Calculations on gaseous MoO2H (name: hydridodioxomolybdenum) with ωB97M-V//ωB97X-D3(BJ) (remark: not checked against measurements; unsure, as CCSD(T) disagrees) yield an adiabatic IP (cation undergoes rearrangement) of 7.80 eV.
With B2GP-PLYP-D3(BJ)//ωB97X-D3(BJ), we obtain for gaseous BMe2(NMe2) (name: (dimethylamino)dimethylborane) (remark: not checked against measurements) an adiabatic IP of 8.37 eV.
Calculations on gaseous Ru(NMe2) (name: (dimethylamido)ruthenium) with CCSD(T)//ωB97X-D3(BJ) (remark: not checked against measurements; a ground state's spin is unsure) yield an adiabatic IP of 6.76 eV.
Calculations on gaseous GeCl3(OEt) (name: trichloro(ethoxy)germane) with ωB97M-V//ωB97X-D3(BJ) (remark: not checked against measurements; the ion is at best metastable) yield an adiabatic IP of 10.06 eV.
With CCSD(T)//ωB97X-D3(BJ), we obtain for gaseous BBr3(SMe2) (name: tribromo(dimethyl sulfide)boron) (remark: not checked against measurements; DFT may falsely share the charge between the ion's pieces) an adiabatic ionisation energy (cation relaxes to weakly associated fragments) of 9.05 eV.
Calculations on gaseous CF3CF(CF2)CN with ωB97M-V//ωB97X-D3(BJ) (remark: not checked against measurements) yield an adiabatic IP of 9.13 eV.
Calculations on gaseous N2H (name: diazenyl radical) with ωB97M-V//ωB97X-D3(BJ) (remark: the neutral has a lower form) yield an adiabatic IP of 8.27 eV.
Calculations on gaseous GeCl(PH3) (name: chloro(phosphine)germanium) with ωB97M-V//ωB97X-D3(BJ) (remark: not checked against measurements) yield an adiabatic IP of 6.55 eV.
With B2GP-PLYP-D3(BJ)//ωB97X-D3(BJ), we obtain for gaseous RhO(OH)2 (name: dihydroxooxorhodium) (remark: not checked against measurements; a ground state's spin is unsure) an adiabatic IP of 10.36 eV, an adiabatic electron affinity of 2.10 eV and a negative-ion vertical detachment energy of 2.47 eV.
Calculations on gaseous SiH2FI (name: fluoroiodosilane) with r²SCAN-D4//ωB97X-D3(BJ) yield an adiabatic IP of 9.71 eV.
With r²SCAN-D4//ωB97X-D3(BJ), we obtain for gaseous AlMe2(CH2tBu) (name: dimethyl(neopentyl)aluminium) an adiabatic IP of 7.89 eV.
Calculations on gaseous NH2Cl (name: chloroamine) with CCSD(T)//ωB97X-D3(BJ) (remark: not checked against measurements) yield an adiabatic IP of 9.63 eV, an EA (adiabatic, anion made up of loosely associated fragments) of 1.46 eV and a vertical electron detachment energy of the weakly bound anionic fragment complex of 4.04 eV.
Calculations on gaseous TiCl3(OEt) (name: trichloro(ethoxo)titanium) with r²SCAN-D4//ωB97X-D3(BJ) (remark: not checked against measurements; the ion is at best metastable) yield an adiabatic IP of 10.03 eV.
With PBE0-D3(BJ)//ωB97X-D3(BJ), we obtain for gaseous H2Se (name: hydrogen selenide) (remark: not checked against measurements) an adiabatic IP of 9.73 eV.
With ωB97M-V//ωB97X-D3(BJ), we obtain for gaseous SiH(OMe2) (name: (dimethyl ether)hydridosilicon) (remark: not checked against measurements) an adiabatic IP of 5.76 eV.
With ωB97M-V//ωB97X-D3(BJ), we obtain for gaseous GeH2(NiPr2) (name: (diisopropylamido)dihydridogermanium) (remark: not checked against measurements) an adiabatic IP of 6.18 eV.
Calculations on gaseous TiCl3(NSi2H6) (name: trichloro(disilylamido)titanium) with PBE0-D3(BJ)//ωB97X-D3(BJ) (remark: not checked against measurements; the ion is at best metastable) yield an adiabatic IP of 9.41 eV.
With B2GP-PLYP-D3(BJ)//ωB97X-D3(BJ), we obtain for gaseous ZnEtI (name: ethyliodozinc) (remark: not checked against measurements) an adiabatic IP of 9.08 eV and an adiabatic electron affinity of 0.39 eV.
Calculations on gaseous Co(SiCl3)(CO)2 (name: dicarbonyl(trichlorosilyl)cobalt) with ωB97M-V//ωB97X-D3(BJ) (remark: not checked against measurements; a ground state's spin is unsure) yield an adiabatic IP of 7.17 eV and an adiabatic electron affinity of 2.52 eV.
Calculations on gaseous SiFCl2 (name: dichlorofluorosilyl radical) with ωB97M-V//ωB97X-D3(BJ) yield an adiabatic IP of 8.04 eV and an adiabatic electron affinity of 2.92 eV.
Calculations on gaseous MoCp2Cl (name: chlorobis(cyclopentadienyl)molybdenum) with PBE0-D3(BJ)//ωB97X-D3(BJ) (remark: not checked against measurements; a ground state's spin is unsure) yield an adiabatic IP of 6.24 eV.
Calculations on gaseous NCl3 (name: nitrogen trichloride) with B2GP-PLYP-D3(BJ)//ωB97X-D3(BJ) (remark: not checked against measurements) yield an adiabatic IP of 9.54 eV, an EA_vert of 1.04 eV, an adiabatic electron affinity (anion strongly elongated) of 2.37 eV and a negative-ion vertical detachment energy (ion considerably stretched) of 3.62 eV.
Calculations on gaseous IrBr3 (name: iridium tribromide) with B2GP-PLYP-D3(BJ)//ωB97X-D3(BJ) (remark: not checked against measurements; a ground state's spin is unsure) yield an adiabatic IP of 8.90 eV, an adiabatic electron affinity of 3.30 eV and a negative-ion vertical detachment energy of 3.52 eV.
Calculations on gaseous C4H2F5 (SMILES FC1[CH]C(F)(F)C1(F)F) with ωB97M-V//ωB97X-D3(BJ) (remark: not checked against measurements) yield an adiabatic IP (cation undergoes rearrangement) of 8.03 eV.
Calculations on gaseous PbO2 (name: lead dioxide) with ωB97M-V//ωB97X-D3(BJ) (remark: not checked against measurements; unsure, as CCSD(T) disagrees) yield an adiabatic IP (cation undergoes rearrangement) of 7.08 eV.
Calculations on gaseous Zn(OSiH3) (name: (siloxo)zinc) with r²SCAN-D4//ωB97X-D3(BJ) (remark: not checked against measurements; the ion is at best metastable) yield an adiabatic IP of 8.87 eV.
With r²SCAN-D4//ωB97X-D3(BJ), we obtain for gaseous Ir(NMe2)2 (name: bis(dimethylamido)iridium) (remark: not checked against measurements; a ground state's spin is unsure) an adiabatic IP of 6.93 eV.
With r²SCAN-D4//ωB97X-D3(BJ), we obtain for gaseous [AlF3]2 (name: aluminium trifluoride dimer) an adiabatic IP of 13.18 eV.
Calculations on gaseous CH3CHN with ωB97M-V//ωB97X-D3(BJ) (remark: not checked against measurements) yield an adiabatic IP (cation undergoes rearrangement) of 6.41 eV.
Calculations on gaseous ZrH(NHMe)2 (name: hydridobis(methylamido)zirconium) with ωB97M-V//ωB97X-D3(BJ) (remark: not checked against measurements) yield an adiabatic IP of 5.86 eV.
Calculations on gaseous BCl2(NH2) (name: aminodichloroborane) with CCSD(T)//ωB97X-D3(BJ) (remark: not checked against measurements) yield an adiabatic IP of 10.64 eV.
With CCSD(T)//ωB97X-D3(BJ), we obtain for gaseous BH2(NMe2) (name: (dimethylamino)borane) (remark: not checked against measurements) an adiabatic IP of 9.28 eV.